Computed values

DFT (r2SCAN) gives a neutral palladium-on-iron antisite in orthorhombic Fe$_2$Ni$_3$Pd$_3$ [Pmmm] (32 atoms per supercell, pure elements as reference) a formation energy of 0.5 eV. hybrid DFT (HSE06) gives a neutral rubidium self-interstitial in hexagonal rubidium hexafluorogermanate [P6$_3$mc] (36 atoms per supercell, pure elements as reference) (remark: doubtful: it includes the strain energy of another functional's geometry) a formation energy of 2.3 eV. DFT (r2SCAN) gives a neutral iridium-on-scandium antisite in rhombohedral IrO$_{12}$Sc$_6$ [R$\bar{3}$] (38 atoms per supercell, pure elements as reference) a formation energy of 8.5 eV. mBEEF gives a neutral vacancy on the gold sublattice (4-fold site) in trigonal Au$_4$Ga$_2$Mg$_2$Sr$_3$ [P$\bar{3}$m1] (33 atoms per supercell, pure elements as reference) (remark: doubtful: it includes the strain energy of another functional's geometry) a formation energy of 1.8 eV. DFT (r2SCAN) gives a neutral vacancy on the vanadium sublattice (next to 13 V and 1 Zn) in tetragonal V$_8$Zn [I4/mmm] (supercell size: 27 atoms, chemical potential limit: Zn-rich) a formation energy of 2.7 eV. DFT (r2SCAN) gives a neutral vacancy on the indium sublattice (site 5 of 6) in trigonal As$_4$In$_6$PSb [P3m1] (36 atoms per supercell, pure elements as reference) a formation energy of 2.2 eV. DFT (PBEsol) gives a neutral silicon-on-carbon antisite (next to 2 C) in orthorhombic silicon carbide [Amm2] (supercell size: 48 atoms, chemical potential limit: C-rich) a formation energy of -0.6 eV. TM predicts that a neutral vacancy on the lithium sublattice in a sheet of H$_2$LiN (48 atoms per supercell, pure elements as reference) (remark: doubtful: it includes the strain energy of another functional's geometry) has a formation energy of 3.0 eV. DFT (r2SCAN) predicts that a neutral phosphorus-on-arsenic antisite (site 1 of 3) in monoclinic Al$_6$As$_3$PSb$_2$ [Pm] (24 atoms per supercell, pure elements as reference) has a formation energy of -0.1 eV. r²SCAN+SOC gives a neutral rhodium-on-platinum antisite in tetragonal BPt$_2$Rh$_4$Sc$_2$ [I4/mmm] (36 atoms per supercell, pure elements as reference) (remark: doubtful: it includes the strain energy of another functional's geometry) a formation energy of 0.5 eV. AM05 gives a neutral vacancy on the lanthanum sublattice in orthorhombic La$_2$O$_5$Zr [Cmcm] (32 atoms per supercell, pure elements as reference) (remark: doubtful: it includes the strain energy of another functional's geometry) a formation energy of 11.8 eV. hybrid DFT (HSE06) predicts that a neutral titanium-on-indium antisite in hexagonal InN$_2$Ti$_4$Zn [P$\bar{6}$m2] (32 atoms per supercell, pure elements as reference) (remark: doubtful: it includes the strain energy of another functional's geometry) has a formation energy of 0.6 eV. DFT (PBEsol) predicts that a neutral vacancy on the germanium sublattice (site 1 of 2) in monoclinic CFe$_2$Ge$_2$LaY [Cm] (28 atoms per supercell, pure elements as reference) has a formation energy of 3.6 eV. PET-OMat-S (machine-learned potential) predicts that a neutral silicon self-interstitial in monoclinic neptunium disilicide [C2/c] (supercell size: 24 atoms, chemical potential limit: Si-rich) has a formation energy of 2.2 eV. DFT (PBEsol) gives a neutral Al vacancy (next to 4 Sb) in GaAlAsSb [P-4m2] (32-atom cell, from the pure elements) (remark: doubtful) a formation energy of 1.9 eV. DFT (LDA) gives a neutral carbon self-interstitial in monoclinic CHf$_5$N$_7$Nb$_3$ [Pm] (32 atoms per supercell, pure elements as reference) (remark: doubtful: it includes the strain energy of another functional's geometry) a formation energy of 4.5 eV. DFT (PBEsol) gives a neutral iridium-on-germanium antisite (site 3 of 3) in tetragonal Ge$_7$Ir$_5$ [I4mm] (supercell size: 36 atoms, chemical potential limit: Ge-rich) a formation energy of 2.5 eV. rev-vdW-DF2 predicts that a neutral Ir interstitial in Ir2Cu3Al5 [C2/m] (30-atom cell, from the pure elements) (remark: doubtful: it includes the strain energy of another functional's geometry) has a formation energy of -0.5 eV. PET-OMat-S (machine-learned potential) predicts that a neutral iron-on-titanium antisite (site 3 of 3) in tetragonal ordered Zr$_{0.25}$Ti$_{0.75}$Fe [P4/mmm] (32 atoms per supercell, pure elements as reference) has a formation energy of 1.4 eV. DFT (LDA) gives a neutral Ga vacancy (site 4 of 6) in Ga6PAs4Sb [Pmm2] (24-atom cell, from the pure elements) (remark: doubtful: it includes the strain energy of another functional's geometry) a formation energy of 3.2 eV. SevenNet-0 (machine-learned potential) gives a neutral selenium self-interstitial in monoclinic HfK$_2$PbSe$_4$ [P2/m] (32 atoms per supercell, pure elements as reference) a formation energy of 0.1 eV. PET-OMat-S (machine-learned potential) predicts that a neutral antimony self-interstitial in orthorhombic AsCdSbSn [I2$_1$2$_1$2$_1$] (32 atoms per supercell, pure elements as reference) has a formation energy of 2.0 eV. MACE-MPA-0+D3(BJ) (machine-learned potential) gives a neutral vacancy on the oxygen sublattice (site 1 of 4) in monoclinic MgO$_8$Si$_2$Zn$_3$ [C2] (28 atoms per supercell, pure elements as reference) a formation energy of 6.0 eV. DFT (PBEsol) predicts that a neutral tellurium self-interstitial in triclinic AgInMnTe$_3$ [P1] (36 atoms per supercell, pure elements as reference) has a formation energy of 1.2 eV. MACE-MPA-0 (machine-learned potential) gives a neutral O interstitial in Zn4S3Te [Cm] (32-atom cell, from the pure elements) a formation energy of -0.4 eV. HSE06+D3(BJ) gives a neutral vacancy on the platinum sublattice (next to 6 Te) in trigonal PtSeTe [P$\bar{3}$m1] (36 atoms per supercell, pure elements as reference) (remark: doubtful: it includes the strain energy of another functional's geometry) a formation energy of 3.3 eV. optPBE-vdW predicts that a neutral vacancy on the hafnium sublattice in monoclinic Hf$_2$S$_8$SnV [P2/m] (36 atoms per supercell, pure elements as reference) (remark: doubtful: it includes the strain energy of another functional's geometry) has a formation energy of 6.8 eV. hybrid DFT (HSE06) gives a neutral vacancy on the nitrogen sublattice (4-fold site) in monoclinic Ge$_2$Li$_4$N$_6$Sr$_3$ [C2/m] (45 atoms per supercell, pure elements as reference) (remark: doubtful: it includes the strain energy of another functional's geometry) a formation energy of 3.0 eV. mBEEF predicts that a neutral iodine-on-tellurium antisite in tetragonal Cl$_4$Cs$_2$I$_2$Te [I4/mmm] (36 atoms per supercell, pure elements as reference) (remark: doubtful: it includes the strain energy of another functional's geometry) has a formation energy of 2.9 eV. PBEsol+D3(BJ)-ATM predicts that a neutral Sb-on-Br antisite in Ca3SbBr3 [Pm-3m] (28-atom cell, from the pure elements) (remark: doubtful: it includes the strain energy of another functional's geometry) has a formation energy of 4.5 eV. DFT (PBEsol) gives a neutral vacancy on the iron sublattice (site 1 of 4) in orthorhombic B$_4$Fe$_5$Ni$_3$ [Amm2] (36 atoms per supercell, pure elements as reference) a formation energy of 1.5 eV. hybrid DFT (HSE06) predicts that a neutral sulfur-on-selenium antisite in tetragonal Pb$_7$S$_5$Se$_2$ [I4/mmm] (28 atoms per supercell, pure elements as reference) (remark: doubtful: it includes the strain energy of another functional's geometry) has a formation energy of 0.1 eV.